Computed values

[optB88-vdW//rev-vdW-DF2] the reaction SiH3N(CH3)2* → N(CH3)2* + SiH3* on Ni-terminated δ-Ni2Si(100) (axes b < a < c) precovered with 5.7 CO per nm², 1.05 nm² cell (remark: the same calculation in rev-vdW-DF2 missed its lab check on clean surfaces' barriers; the layer rearranges into a higher form than its reference, and a lower one may exist; an adsorbed state may be short-lived; it may split as it lands; only an estimate, as no saddle converged): activation barrier from the adsorbed reactant = 0.86 eV
[optB88-vdW//rev-vdW-DF2] loss of one H atom from adsorbed CH3CH(CH3)OH to the Si/Ti-terminated Ti5Si3(0001) surface, leaving CH3CH(CH3)O* and H* (remark: the same calculation in rev-vdW-DF2 missed its lab check; the program warned about an electronic state; the saddle is mainly another motion than the bond's breaking): activation barrier from the adsorbed reactant = 0.13 eV, energy of the transition state relative to the gas-phase reactant = -1.14 eV